* Ag3PSe4 (space group I-42m): HSE06 + SOC undoped conductivity over relaxation time (900 K) 0.0039 ×10¹⁸ per Ω m s
* manganese monotelluride (space group F-43m), at T = 300 K: r2SCAN+rVV10 cubic forces at classical thermal displacements percent of harmonic 25, four phonon percent of heat carrying phonons scattering 48, tunnelling percent of conductivity 1
* Rb2PaF7 (space group C2/c), electrons: HSE06 + SOC (remark: The electrons are so heavy that they may hop rather than move in bands, which the calculation assumes) highest power factor over relaxation time (300 K) 0.70 ×10¹⁰ W/(m K² s), highest power factor over relaxation time (600 K) 0.67 ×10¹⁰ W/(m K² s), highest power factor over relaxation time (900 K) 0.58 ×10¹⁰ W/(m K² s)
* Cu2La2O5 (space group C2/m): r2SCAN rms displacement at 298 K (O, a) 0.086 Å, rms displacement at 298 K (O, b) 0.081 Å, rms displacement at 298 K (O, c) 0.090 Å
* β-dialuminium titanium pentaoxide, at T = 300 K: r2SCAN median free path (heat carriers) 95 nm, median speed (heat carriers) 4.6 km/s, median lifetime (heat carriers) 19 ps
* HgMgSe2 (space group Cm), at T = 300 K: r2SCAN+rVV10 lattice thermal conductivity (a) 1.2 W/(m K), lattice thermal conductivity (b) 1.0 W/(m K), lattice thermal conductivity (c) 1.1 W/(m K)
* ScCrTeO6 (space group P-31c): r2SCAN+U rms displacement along one axis at 0 K (Sc) 0.041 Å, rms displacement along one axis at 0 K (Cr) 0.035 Å, rms displacement along one axis at 0 K (Te) 0.027 Å, rms displacement along one axis at 0 K (O) 0.052 Å
* Cu2YLiP2 (space group P-3m1): r2SCAN plasma energy 1.8 eV, root mean square Fermi speed 0.61 ×10⁶ m/s, states of both spins at Fermi level 0.05 per eV per atom, electron phonon coupling lambda 0.11, transport electron phonon coupling 0.12, phonon energy below which half of the transport coupling lies 16 meV
* GeTeSe (space group P1), at 300 K: r2SCAN+rVV10 lattice thermal conductivity 2.3 W/(m K), isotopically pure lattice thermal conductivity 2.4 W/(m K), lattice thermal conductivity in 100 nm grains 1.8 W/(m K), lattice thermal diffusivity 1.8 mm²/s, isochoric heat capacity 1.28 MJ/(m³ K), heat capacity weighted anharmonic linewidth percent of frequency 1.6
* Sn2In2O7 (space group Fd-3m), free holes: r2SCAN + SOC (remark: The undoped crystal's own electrons and holes change the coefficient by 10 μV/K or more up to 10¹⁸ per cm³ at 900 K, and the second set's often at heavier doping and lower temperature too. Those values hang on the gap, and on giving electrons and holes the same relaxation time. r2SCAN usually makes a gap too narrow. HSE06 gives these bands a gap of 1.96 eV) Seebeck coefficient at 600 K (doping 1e+18 per cm³) 753 μV/K, Seebeck coefficient at 600 K (doping 1e+19 per cm³) 555 μV/K, Seebeck coefficient at 600 K (doping 1e+20 per cm³) 358 μV/K, Seebeck coefficient at 600 K (doping 1e+21 per cm³) 170 μV/K
* CuBaSi2P3 (space group P21/m), free carriers (electrons): r2SCAN + SOC (remark: The undoped crystal's own electrons and holes change the coefficient by 10 μV/K or more up to 10¹⁸ per cm³ at 900 K, and the second set's often at heavier doping and lower temperature too. Those values hang on the gap, and on giving electrons and holes the same relaxation time. r2SCAN usually makes a gap too narrow. HSE06 gives these bands a gap of 1.13 eV) Seebeck coefficient at 300 K (doping 1e+18 per cm³) -413 μV/K, Seebeck coefficient at 300 K (doping 1e+19 per cm³) -220 μV/K, Seebeck coefficient at 300 K (doping 1e+20 per cm³) -67 μV/K
* SnSr2Se3F2 (space group Pnma): r2SCAN rms displacement along one axis at 0 K (Sr) 0.044 Å, rms displacement along one axis at 0 K (Sn) 0.039 Å, rms displacement along one axis at 0 K (Se) 0.047 Å, rms displacement along one axis at 0 K (F) 0.066 Å
* LaGaOS2 (space group Pca21), at 600 K: r2SCAN median speed (heat carriers along the worst direction) 1.8 km/s, median lifetime (heat carriers along the worst direction) 22 ps
* Cu2SrGeSe4 (space group Ama2): r2SCAN (remark: signs depend on the cell's orientation) Pockels coefficient (r33) -2.88 pm/V, Pockels coefficient (r51) 1.26 pm/V, Pockels coefficient (r13) 0.64 pm/V, Pockels coefficient (r42) -0.63 pm/V, Pockels coefficient (r23) -0.61 pm/V
* LuNaP2S6 (space group P-1): r2SCAN rms displacement along one axis at 0 K (Na) 0.087 Å, rms displacement along one axis at 0 K (Lu) 0.039 Å, rms displacement along one axis at 0 K (P) 0.047 Å, rms displacement along one axis at 0 K (S) 0.057 Å
* SrGaO4B (space group Pccn): HSE06 electronic permittivity 2.64, refractive index 1.62, birefringence 0.073, reflectance below the gap 0.057, electronic polarisability 8.39 Å³ per formula unit